Computed values

- Li2ZnSiTe4 (space group I-42m, no. 121): hybrid DFT (HSE06) calculated minimum direct band gap 1.80 eV
- Ag2HgSiTe4 (space group I-4, no. 82): HSEsol calculated minimum direct band gap 1.16 eV, calculated Eg (with SOC) 0.89 eV, theoretical density 6.50 g/cc, decomposition energy (negative if stable) -13 meV atom⁻¹